First-principles data

According to DFT-PBE, HgCu2SiSe4 (C2) has a lattice parameter a of 8.088 angstrom, a unit-cell parameter b of 11.47 angstrom, a c-axis lattice parameter of 5.719 angstrom, a D_calc of 5.942 g/cc, a mean distance to the closest neighbouring atom of 2.416 angstrom and an average distance from Hg to its 4 nearest neighbors of 2.692 angstrom. In the lab, HgCu2SiSe4 (wurtz-stannite, Pmn21) shows a density of 6.248 g/cm³ (300 K, X-ray).
According to DFT-PBE, Hg incorporated on the Al sublattice in zinc blende AlP (F-43m) (substitution level 1/16) has a lattice parameter a of 5.529 angstrom, an avg. dopant–NN distance (4 neighbors) of 2.541 angstrom and a per-atom volume change ΔV/V_0 of 1.276 %.
At the DFT-PBEsol level, the (010) surface of Ti2HfCN2 (Imm2) (8.7 Å film) shows an average DOS within approximately ±0.2 eV of the Fermi level of 0.280 states/eV per atom.
At the DFT-PBEsol level, Y4O4TeSe (Cmmm) shows a harmonic average of the effective mass of holes over crystal directions of 0.472 m_e, a Hill shear modulus of 39.48 GPa, a modulus of elasticity (Hill average) of 103.1 GPa, a frequency of the highest optical mode at Γ in the computed cell of 605.2 cm^-1, a Hill-averaged Poisson ratio of 0.306 and a polycrystalline P-wave velocity of 4.932 km s⁻¹.
According to DFT-r2SCAN, a (11-20)-oriented surface of Al2InBP4 (P3m1) (film thickness 5.6 Å) has an E_vac − E_VBM of 5.25 eV.
At the DFT-PBEsol level, Ca2AsCl (P3m1) shows a lattice parameter a of 4.313 angstrom and a c-axis lattice parameter of 7.229 angstrom.
At the PET-OMat-S (machine-learned potential) level, NbTaN2 (Cmc21) shows an atomic volume of 11.0 Å³ per atom.
At the DFT (LDA) level, a sheet of BiSb5Te9 (Cm) (1 layer) shows an electron band mass of 0.09 m_e.
At the DFT-PBEsol level, WGeSi (I4mm) shows an average DOS within approximately ±0.4 eV of the Fermi level of 0.189 states/eV per atom.
At the DFT (LDA) level, a (010)-oriented surface of marcasite-type OsP2 (Pnnm) (film thickness 14.7 Å) shows an E_vac − E_VBM of 5.61 eV.
According to PBE+rVV10L+U, a 2D slab of CrCl3 has a magnetic moment per atom of 0.75 μ_B/atom.
According to DFT-r2SCAN, a neutral As vacancy (site 4 of 5) in Al6PAs5 (P3m1) (48-atom cell) (remark: doubtful: the moment doesn't fit the electron count, so bands are partly filled on this k-mesh) has a total magnetic moment per cell of 0.778 Bohr magnetons and a largest single-site spin moment (m_max) of 0.056 Bohr magnetons.
At the PET-OMat-S (machine-learned potential) level, a (110)-oriented surface of InNi2Nb (P4/mmm) (film thickness 4.4 Å) shows a specific surface energy of 1.19 J m⁻².
According to SevenNet-0 (machine-learned potential), Re2SiGe (P21) has an atomic volume of 14.5 Å³ per atom.
At the PBE+D3(BJ) level, a (100)-oriented surface of LiAgS (Cmcm) (film thickness 6.8 Å) shows an EA of 2.83 eV.
According to MEAM (force field), B2 CoAl (Pm-3m) (remark: doubtful: the cell and its end members may not have kept one structure) has a mixing energy relative to Al and Co in the Fm-3m structure of -567.2 meV atom⁻¹.